{"formula": "(010) orthorhombic In₂Sc₂YN₅ surface", "sg": "Immm", "case": "7.0 Å film", "xc": "GGA-PBEsol", "specific surface energy [J/m^2]": 1.0}